{"compound": "tetragonal B₂AsN", "space_group": "P4̄m2", "method": "GFN1-xTB (tight binding)", "energy relative to the composition-weighted average of BN and BAs in their F4̄3m forms [meV per atom]": 631.8}